Computed values

r²SCAN gives yttrium diffusion by exchange with a vacancy in Ni$_2$Al$_3$ intermetallic (space group #164) (on the Ni sublattice, in a pair with one Ni vacancy) a transition-state yttrium magnetic moment of 0 μB, a defect relaxation volume in the saddle-point configuration of 10.6 Å³, a d$_{min}$(Y-Al) at the TS of 2.84 angstrom and a d$_{min}$(Y-Ni) at the TS of 2.86 angstrom.